Simulation summary

## GdSbI6 (#5)
r2SCAN+rVV10 results
effective hole mass for density of states calculations: 2.6 mₑ
VB effective density of states at room temperature: 1e+20 per cm³
valence-band separation Ev1 − Ev2 within the VBM spin channel: 0.31 eV
separation of the valence-band edges of the two spin channels: 0.02 eV

## Zn3In2F8 (#12)
r2SCAN+rVV10 results
effective hole mass for density of states calculations: 2.8 mₑ
VB effective density of states at room temperature: 1.2e+20 per cm³
energy offset between the first and second valence bands: 1.15 eV

## NiAu2F8 (#5)
r2SCAN+U+rVV10 results
effective hole mass for density of states calculations: 14 mₑ
VB effective density of states at room temperature: 1.3e+21 per cm³
valence-band separation Ev1 − Ev2 within the VBM spin channel: 0.00 eV

## BiRhBr6 (#5)
r2SCAN+rVV10 results
effective hole mass for density of states calculations: 2.5 mₑ
VB effective density of states at room temperature: 1e+20 per cm³
energy offset between the first and second valence bands: 0.42 eV

## BiN2F3 (#11)
r2SCAN+rVV10 results
effective hole mass for density of states calculations: 8.3 mₑ
VB effective density of states at room temperature: 5.9e+20 per cm³
energy offset between the first and second valence bands: 0.00 eV

## TlRuO4Cl (#12)
r2SCAN+rVV10 results
effective hole mass for density of states calculations: 4.3 mₑ
VB effective density of states at room temperature: 2.2e+20 per cm³
energy offset between the first and second valence bands: 0.39 eV

## AgHI2 (#49)
r2SCAN+rVV10 results
effective hole mass for density of states calculations: 1.1 mₑ
VB effective density of states at room temperature: 3.1e+19 per cm³
energy offset between the first and second valence bands: 0.00 eV

## NaYAt4 (#10)
r2SCAN+rVV10 results
effective hole mass for density of states calculations: 2.9 mₑ
VB effective density of states at room temperature: 1.2e+20 per cm³
energy offset between the first and second valence bands: 0.01 eV